GaAl$_{5}$As$_{5}$Sb in #156; PET-OMat-S (machine-learned potential); G$_{H}$ 37.11 GPa; isotropic Young's modulus in the Voigt–Reuss–Hill (VRH) scheme 92.77 GPa; second-order elastic constant C$_{11}$ 115.8 GPa; second-order elastic constant C$_{12}$ 36.56 GPa; second-order elastic constant C$_{13}$ 31.05 GPa; second-order elastic constant C$_{33}$ 127.5 GPa
Ti$_{4}$C$_{2}$GeCd in #187; SevenNet-l3i5 (machine-learned potential); G$_{H}$ 59.23 GPa; isotropic Young's modulus in the Voigt–Reuss–Hill (VRH) scheme 151.3 GPa; second-order elastic constant C$_{11}$ 209.8 GPa; second-order elastic constant C$_{12}$ 74.45 GPa; second-order elastic constant C$_{13}$ 65.40 GPa; second-order elastic constant C$_{33}$ 189.3 GPa
TiTa$_{5}$Pt$_{2}$ in #115; MACE-MPA-0 (machine-learned potential); G$_{H}$ 99.80 GPa; isotropic Young's modulus in the Voigt–Reuss–Hill (VRH) scheme 266.2 GPa; second-order elastic constant C$_{11}$ 438.4 GPa; second-order elastic constant C$_{12}$ 174.2 GPa; second-order elastic constant C$_{13}$ 188.0 GPa; second-order elastic constant C$_{33}$ 425.3 GPa
SrSn$_{2}$Bi in #123; PET-MAD-S 1.6 (machine-learned potential); G$_{H}$ 15.91 GPa; isotropic Young's modulus in the Voigt–Reuss–Hill (VRH) scheme 42.32 GPa; second-order elastic constant C$_{11}$ 56.94 GPa; second-order elastic constant C$_{12}$ 32.05 GPa; second-order elastic constant C$_{13}$ 35.32 GPa; second-order elastic constant C$_{33}$ 55.21 GPa
Hf$_{2}$SeS in #74; PET-OMat-S (machine-learned potential); G$_{H}$ 45.79 GPa; isotropic Young's modulus in the Voigt–Reuss–Hill (VRH) scheme 109.4 GPa; Hill-averaged Poisson ratio 0.194; longitudinal wave velocity of the polycrystalline aggregate 3.439 km/s; polycrystalline shear wave velocity 2.119 km/s; Θ$_{D}$ (elastic) 260.6 K
anatase titanium(IV) oxide; PET-OMAD-S (machine-learned potential); G$_{H}$ 54.34 GPa; isotropic Young's modulus in the Voigt–Reuss–Hill (VRH) scheme 148.9 GPa; second-order elastic constant C$_{11}$ 359.7 GPa; second-order elastic constant C$_{12}$ 143.6 GPa; second-order elastic constant C$_{13}$ 148.4 GPa; second-order elastic constant C$_{33}$ 197.3 GPa; vs experiment: TiO2 (phase not stated): Young's modulus = 283 GPa (298 K, isotropic average from single-crystal elastic constants); TiO2 (tetragonal): shear modulus = 113 GPa (polycrystal, 293 K)
In$_{4}$BAs$_{2}$PSb$_{2}$ in #8; PET-MAD-S 1.6+D3(BJ) (machine-learned potential); G$_{H}$ 30.85 GPa; isotropic Young's modulus in the Voigt–Reuss–Hill (VRH) scheme 79.27 GPa; maximum zone-centre vibrational frequency of the computational cell 583.6 cm⁻¹; enthalpy of mixing ΔH$_{mix}$ from the Cm end members In$_{4}$BAs$_{3}$Sb$_{2}$ and In$_{4}$BP$_{3}$Sb$_{2}$ 2.115 meV/atom; Hill-averaged Poisson ratio 0.285; H$_{V}$ (empirical estimate) 4.658 GPa
Mg$_{6}$SnO$_{8}$ in #225; DFT-PBEsol; G$_{H}$ 93.66 GPa; isotropic Young's modulus in the Voigt–Reuss–Hill (VRH) scheme 226.9 GPa; second-order elastic constant C$_{11}$ 225.1 GPa; second-order elastic constant C$_{12}$ 84.08 GPa; second-order elastic constant C$_{44}$ 113.3 GPa
Al$_{2}$Ga$_{2}$SnAs$_{2}$Se in #5; PET-MAD-S 1.6 (machine-learned potential); G$_{H}$ 33.01 GPa; isotropic Young's modulus in the Voigt–Reuss–Hill (VRH) scheme 82.82 GPa; maximum zone-centre vibrational frequency of the computational cell 348.4 cm⁻¹; enthalpy of mixing ΔH$_{mix}$ from the I$\bar{4}$2m end members Ga$_{4}$SnAs$_{2}$Se and Al$_{4}$SnAs$_{2}$Se 0.354 meV/atom; Hill-averaged Poisson ratio 0.254; longitudinal wave velocity of the polycrystalline aggregate 4.706 km/s
CsRbS in #216; PET-MAD-S 1.6 (machine-learned potential); G$_{H}$ 6.14 GPa; isotropic Young's modulus in the Voigt–Reuss–Hill (VRH) scheme 16.36 GPa; second-order elastic constant C$_{11}$ 28.84 GPa; second-order elastic constant C$_{12}$ 9.90 GPa; second-order elastic constant C$_{44}$ 4.56 GPa; Hill-averaged Poisson ratio 0.332
chromium diarsenide in #194; PET-OMat-S (machine-learned potential); G$_{H}$ 30.76 GPa; isotropic Young's modulus in the Voigt–Reuss–Hill (VRH) scheme 82.87 GPa; second-order elastic constant C$_{11}$ 96.11 GPa; second-order elastic constant C$_{12}$ 64.90 GPa; second-order elastic constant C$_{13}$ 74.93 GPa; second-order elastic constant C$_{33}$ 278.5 GPa
Y$_{2}$Pt$_{2}$Ag in #71; PET-OMat-S (machine-learned potential); G$_{H}$ 23.43 GPa; isotropic Young's modulus in the Voigt–Reuss–Hill (VRH) scheme 65.34 GPa; Hill-averaged Poisson ratio 0.394; longitudinal wave velocity of the polycrystalline aggregate 3.593 km/s; polycrystalline shear wave velocity 1.502 km/s; Θ$_{D}$ (elastic) 181.6 K
RbCsZnO2 in I4mm; SevenNet-l3i5 (machine-learned potential); G$_{H}$ 10.54 GPa; isotropic Young's modulus in the Voigt–Reuss–Hill (VRH) scheme 26.97 GPa; second-order elastic constant C$_{11}$ 28.61 GPa; second-order elastic constant C$_{12}$ 8.96 GPa; second-order elastic constant C$_{13}$ 15.63 GPa; second-order elastic constant C$_{33}$ 60.95 GPa
ScSnIO$_{6}$ in #149; DFT-PBEsol; G$_{H}$ 32.80 GPa; isotropic Young's modulus in the Voigt–Reuss–Hill (VRH) scheme 87.69 GPa; second-order elastic constant C$_{11}$ 180.0 GPa; second-order elastic constant C$_{12}$ 113.5 GPa; second-order elastic constant C$_{13}$ 52.25 GPa
ScInW$_{2}$N$_{6}$ in #6; PET-OMAD-S (machine-learned potential); G$_{H}$ 46.32 GPa; isotropic Young's modulus in the Voigt–Reuss–Hill (VRH) scheme 123.0 GPa; maximum zone-centre vibrational frequency of the computational cell 952.2 cm⁻¹; Hill-averaged Poisson ratio 0.327; longitudinal wave velocity of the polycrystalline aggregate 4.992 km/s; polycrystalline shear wave velocity 2.531 km/s
InSiS$_{3}$ in #12; PET-MAD-S 1.6+D3(BJ) (machine-learned potential); G$_{H}$ 16.28 GPa; isotropic Young's modulus in the Voigt–Reuss–Hill (VRH) scheme 42.39 GPa; Hill-averaged Poisson ratio 0.302
Hf$_{3}$TiO$_{8}$ in #215; DFT-PBEsol; G$_{H}$ 56.80 GPa; isotropic Young's modulus in the Voigt–Reuss–Hill (VRH) scheme 158.0 GPa; second-order elastic constant C$_{11}$ 418.9 GPa; second-order elastic constant C$_{12}$ 152.0 GPa; second-order elastic constant C$_{44}$ 29.32 GPa
CaRu$_{3}$SnGe in #187; hybrid DFT (HSE06) (remark: doubtful); G$_{H}$ 66.71 GPa; isotropic Young's modulus in the Voigt–Reuss–Hill (VRH) scheme 171.7 GPa; second-order elastic constant C$_{11}$ 182.9 GPa; second-order elastic constant C$_{12}$ 71.41 GPa; second-order elastic constant C$_{13}$ 118.0 GPa; second-order elastic constant C$_{33}$ 300.6 GPa
Se2F in C2/m; rVV10; G$_{H}$ 18.20 GPa; isotropic Young's modulus in the Voigt–Reuss–Hill (VRH) scheme 48.55 GPa; Hill-averaged Poisson ratio 0.334
Cs$_{2}$CaCdBi$_{2}$ in #115; DFT-PBEsol; G$_{H}$ 9.15 GPa; isotropic Young's modulus in the Voigt–Reuss–Hill (VRH) scheme 23.44 GPa; second-order elastic constant C$_{11}$ 37.11 GPa; second-order elastic constant C$_{12}$ 8.43 GPa; second-order elastic constant C$_{13}$ 11.35 GPa
CsAcO2 in P63/mmc; SevenNet-l3i5+D3(BJ) (machine-learned potential); G$_{H}$ 25.31 GPa; isotropic Young's modulus in the Voigt–Reuss–Hill (VRH) scheme 66.27 GPa; second-order elastic constant C$_{11}$ 114.5 GPa; second-order elastic constant C$_{12}$ 44.20 GPa; second-order elastic constant C$_{13}$ 26.01 GPa; second-order elastic constant C$_{33}$ 103.2 GPa
CdAt$_{3}$ in #5; DFT (LDA); G$_{H}$ 5.82 GPa; isotropic Young's modulus in the Voigt–Reuss–Hill (VRH) scheme 15.02 GPa; Hill-averaged Poisson ratio 0.291; longitudinal wave velocity of the polycrystalline aggregate 1.639 km/s; polycrystalline shear wave velocity 0.890 km/s
Ba$_{6}$Bi$_{2}$SbBr$_{3}$ in #12; DFT-PBEsol; G$_{H}$ 12.57 GPa; isotropic Young's modulus in the Voigt–Reuss–Hill (VRH) scheme 31.68 GPa; maximum zone-centre vibrational frequency of the computational cell 112.1 cm⁻¹; enthalpy of mixing ΔH$_{mix}$ from the R$\bar{3}$m end members Ba$_{2}$SbBr and Ba$_{2}$BiBr 0.293 meV/atom; Hill-averaged Poisson ratio 0.260; longitudinal wave velocity of the polycrystalline aggregate 2.675 km/s
ZnCdHg$_{2}$SeS$_{2}$Te in #6; Stillinger-Weber (force field); G$_{H}$ 25.46 GPa; isotropic Young's modulus in the Voigt–Reuss–Hill (VRH) scheme 67.16 GPa; maximum zone-centre vibrational frequency of the computational cell 408.8 cm⁻¹; enthalpy of mixing ΔH$_{mix}$ from the Pm end members Cd$_{2}$Hg$_{2}$SeS$_{2}$Te and Zn$_{2}$Hg$_{2}$SeS$_{2}$Te -1.271 meV/atom; Hill-averaged Poisson ratio 0.319; longitudinal wave velocity of the polycrystalline aggregate 3.781 km/s
Be$_{4}$Te$_{3}$O in #215; MACE-MPA-0 (machine-learned potential); G$_{H}$ 34.41 GPa; isotropic Young's modulus in the Voigt–Reuss–Hill (VRH) scheme 91.44 GPa; maximum zone-centre vibrational frequency of the computational cell 541.4 cm⁻¹; enthalpy of mixing ΔH$_{mix}$ from the F$\bar{4}$3m end members BeTe and BeO 373.0 meV/atom; Hill-averaged Poisson ratio 0.329; longitudinal wave velocity of the polycrystalline aggregate 5.117 km/s
Ag$_{3}$CuS$_{2}$ in #166; PET-OMat-S (machine-learned potential); G$_{H}$ 9.81 GPa; isotropic Young's modulus in the Voigt–Reuss–Hill (VRH) scheme 27.50 GPa; second-order elastic constant C$_{11}$ 67.87 GPa; second-order elastic constant C$_{12}$ 43.89 GPa; second-order elastic constant C$_{13}$ 40.62 GPa; second-order elastic constant C$_{33}$ 46.90 GPa
Cs2Te5 in C2/m; DFT-PBEsol; G$_{H}$ 8.78 GPa; isotropic Young's modulus in the Voigt–Reuss–Hill (VRH) scheme 22.58 GPa; Hill-averaged Poisson ratio 0.286; longitudinal wave velocity of the polycrystalline aggregate 2.343 km/s; polycrystalline shear wave velocity 1.283 km/s
CaMg$_{2}$PAs in #156; PET-OMAD-S (machine-learned potential); G$_{H}$ 37.86 GPa; isotropic Young's modulus in the Voigt–Reuss–Hill (VRH) scheme 91.79 GPa; second-order elastic constant C$_{11}$ 106.9 GPa; second-order elastic constant C$_{12}$ 36.13 GPa; second-order elastic constant C$_{13}$ 27.69 GPa; second-order elastic constant C$_{33}$ 85.89 GPa
MgCd$_{2}$ZnO$_{4}$ in #156; PET-MAD-S 1.6 (machine-learned potential); G$_{H}$ 25.49 GPa; isotropic Young's modulus in the Voigt–Reuss–Hill (VRH) scheme 71.20 GPa; second-order elastic constant C$_{11}$ 144.6 GPa; second-order elastic constant C$_{12}$ 89.49 GPa; second-order elastic constant C$_{13}$ 96.47 GPa; second-order elastic constant C$_{33}$ 192.7 GPa
Pd$_{2}$Zn$_{3}$ in #166; PET-MAD-S 1.6 (machine-learned potential); G$_{H}$ 24.50 GPa; isotropic Young's modulus in the Voigt–Reuss–Hill (VRH) scheme 68.75 GPa; second-order elastic constant C$_{11}$ 208.9 GPa; second-order elastic constant C$_{12}$ 94.41 GPa; second-order elastic constant C$_{13}$ 71.08 GPa; second-order elastic constant C$_{33}$ 180.8 GPa
In$_{2}$GaBAs$_{4}$ in #25; PBEsol+D4; G$_{H}$ 36.74 GPa; isotropic Young's modulus in the Voigt–Reuss–Hill (VRH) scheme 94.13 GPa; Hill-averaged Poisson ratio 0.281; H$_{V}$ (empirical estimate) 5.548 GPa; longitudinal wave velocity of the polycrystalline aggregate 4.598 km/s; polycrystalline shear wave velocity 2.538 km/s
Zn5Se3Te2 in R3m; PET-OMAD-S (machine-learned potential); G$_{H}$ 24.28 GPa; isotropic Young's modulus in the Voigt–Reuss–Hill (VRH) scheme 63.64 GPa; second-order elastic constant C$_{11}$ 94.66 GPa; second-order elastic constant C$_{12}$ 38.82 GPa; second-order elastic constant C$_{13}$ 33.93 GPa; second-order elastic constant C$_{33}$ 100.8 GPa